Simulation summary

SrCu2O3 [Pmmn], (100) slab, 7.9 Å film by PBE+D3 -> VBM depth below vacuum 4.27 eV
GeSiN2O [P2_1], (100) slab, 9.7 Å film by GGA-PBE -> VBM depth below vacuum 6.74 eV
Ge3Si [R3m], (11-20) slab, 4.0 Å film, hydrogen-capped by HSE06@PBE -> VBM depth below vacuum 5.31 eV
GeBiSbTe4 [R3m], sheet, 1 layer by GGA-PBE (remark: doubtful) -> VBM depth below vacuum 5.22 eV